Calculated properties

orthorhombic Zn5S2Se2Te (No. 44) was studied in DFT (r2SCAN), where its average electron effective mass equals 0.15 m_0.

Within DFT (PBEsol), rhombohedral Hg2Zn3S5 (No. 160) is found to have an average electron effective mass of 0.07 m_0.

trigonal ScInGa2O6 (No. 164) was studied in DFT (PBEsol), where its average electron effective mass equals 0.30 m_0.

Within DFT (r2SCAN), orthorhombic MgGeCS (No. 25) is found to have an average electron effective mass of 0.38 m_0.

Within PBE+D3(BJ), a two-dimensional (2D) nanosheet of trigonal ZrSn3Se8 (No. 164) (layer count 2) (remark: doubtful: the gap is so narrow that the bands may be inverted) is found to have an average electron effective mass of 0.37 m_0.

Within LDA+U, NaAgTiWO6 (R3) is found to have an average electron effective mass of 0.47 m_0.

Within vdW-DF-C09, rhombohedral Y2ScAlO6 (No. 148) is found to have an average electron effective mass of 0.82 m_0.

Within GLLB-SC, orthorhombic GeS is found to have an average electron effective mass of 0.28 m_0.

cubic Sn3Si5 (No. 215) was studied in DFT (PBEsol), where its average electron effective mass equals 0.17 m_0.

Within LDA (VWN), a sheet of WMoTe4 (Pmma) (1 layer) is found to have an average electron effective mass of 0.45 m_0.

monoclinic InAlO3 (No. 12) was studied in DFT (PBEsol), where its average electron effective mass equals 0.28 m_0.

Within DFT (LDA), Zn4Si3GeN8 (P1) is found to have an average electron effective mass of 0.32 m_0.

Within rev-vdW-DF2, a two-dimensional (2D) nanosheet of monoclinic BiSbSeTe2 (No. 12) (layer number N = 1) is found to have an average electron effective mass of 0.09 m_0.

trigonal Mg3Zn2CdS3Se3 (No. 157) was studied in PBE+D3(BJ), where its average electron effective mass equals 0.16 m_0.

Li8SeS3O16 (P1) was studied in DFT (PBE), where its average electron effective mass equals 1.60 m_0.

Within DFT (PBEsol), monoclinic NaLi5Cl4Br2 (No. 12) is found to have an average electron effective mass of 0.41 m_0.

orthorhombic SnPbZrTiO6 (No. 25) was studied in LDA+U (remark: doubtful: it relaxed to a cell whose proportions differ from the given one's by over 8%), where its average electron effective mass equals 0.30 m_0.

orthorhombic Li2TaNbO6 (No. 38) was studied in DFT (PBEsol) (remark: doubtful), where its average electron effective mass equals 2.55 m_0.

monoclinic MgHfTiO5 (No. 12) was studied in DFT (r2SCAN) (remark: doubtful), where its average electron effective mass equals 3.53 m_0.

Within DFT (PBEsol), orthorhombic Pb2LaNbS6 (No. 25) (remark: doubtful: the gap is so narrow that the bands may be inverted) is found to have an average electron effective mass of 0.38 m_0.

Within rev-vdW-DF2, a two-dimensional (2D) nanosheet of monoclinic W2SeTe3 (No. 12) (layer count 2) (remark: doubtful) is found to have an average electron effective mass of 0.51 m_0.

Within DFT (r2SCAN), monoclinic Hf3VO8 (No. 8) (remark: doubtful) is found to have an average electron effective mass of 4.76 m_0.

tetragonal YLuV2O8 (No. 82) was studied in PBE+U (remark: doubtful), where its average electron effective mass equals 3.02 m_0.

Within GLLB-SC, trigonal TiSi3C4 (No. 156) is found to have an average electron effective mass of 0.53 m_0.